DFT results

Crystal  Space group  Case  Functional  Remark  Calculated energy gap [eV]
Sn3ZrSe6Te2  Pm  -  PBE+D3(BJ)  -  0.00
In6Ga2Te7S  Amm2  at 3 GPa  HSE06  doubtful: the step to a band edge, which was taken from another method's bands, may not hold here  0.00
Sr2TiZrO6  P4/mmm  -  r2SCANh  -  3.59
SnSc2Te4  R-3m  -  LDA (VWN)  -  0.27